Computed values

With GGA-PBEsol, we obtain for randomly placed Ir atoms on Ni sites in NiAl (Pm-3m) (2.8 per 100 lattice sites, or 6% of the Ni sites) a density ρ of 6.53 g/cm3 and a volume change relative to the perfect crystal with the same number of lattice sites (uncertainty at least 0.5 percentage points) of 1.5 %.